Simulation summary

RhAuSn2 [P-3m1] by PBEsol (remark: without LO-TO splitting) -> maximum zone-center phonon frequency (no LO-TO splitting) 211 cm-1
Bi$_{2}$TiZr$_{3}$P$_{2}$ [P3m1] by PET-OMat-S (machine-learned potential) (remark: without LO-TO splitting) -> maximum zone-center phonon frequency (no LO-TO splitting) 373 cm-1